InGaZnO$_{4}$ (amorphous, low density, 5.24 g/cm³), O atom (bonded to 1 In and 2 Zn; 3.76 Å from the defect) at an O vacancy (charge +2; the missing O was bonded to 1 In, 1 Ga and 1 Zn; nearest metals In at 2.6 Å, Zn at 2.9 Å and Zn at 3.4 Å) / DFT (r2SCAN) (remark: such values missed their lab check; a learned potential made the glass; includes a lasting rearrangement of the glass) / quadrupole coupling C_Q of ¹⁷O 5.46 MHz / field-gradient asymmetry η 0.55